Simulation summary

a mean-field microkinetic model on rev-vdW-DF2 (worse than guessing on published processes) predicts that a two-step thermal ALD cycle Ni(dmap)2 → H2O depositing Ni on Ni(111) (doses: 10 Pa for 2 s then 100 Pa for 10 s, with 5 s purges, dmap: 1-dimethylamino-2-propoxide) (remark: this model missed its lab check; may miss an oxide, with no Hubbard U; the model has no sink for the precursor's carbon, so any that stays limits growth; self-limited growth, with solid C favoured) has a net growth per cycle (GPC) of Ni at 200 °C of 3.9 atoms/nm².